Calculated properties

ordered Cd0.25Hg0.25Zn0.5S in Cm was studied in Stillinger-Weber (force field), where its lowest zone-center optical phonon frequency (negative if imaginary) equals 74.52 cm-1.
Sc2S2Se in I-4m2 was studied in r2SCAN, where its lowest zone-center optical phonon frequency (negative if imaginary) equals 61.14 cm-1.